{"compound": "PbSnSeTe", "space_group": "R3m", "system": "Bi at the Te position (Bi_Te), 1 out of 7", "method": "DFT (PBEsol)", "remark": "doubtful: the cells may differ in a second way, such as a distortion that only some of them made, so their differences needn't come from the stated change", "lattice constant c [Å]": 21.52, "change in volume per atom [%]": -0.666}
{"compound": "lithium hydride", "space_group": "R-3m", "system": "Zn at the Li position (Zn_Li), -2.4% biaxial strain in the (111) plane, 1/27 doping", "method": "DFT (PBEsol)", "remark": "doubtful", "lattice constant c [Å]": 6.962}
{"compound": "PbGe3STe3", "space_group": "Pm", "method": "rev-vdW-DF2", "remark": "doubtful", "lattice constant c [Å]": 11.85}
{"compound": "NaSnN", "space_group": "P63mc", "system": "Sb at the Sn position (Sb_Sn), doped with 12.5% antimony", "method": "DFT (r2SCAN)", "remark": "doubtful", "lattice constant c [Å]": 10.88}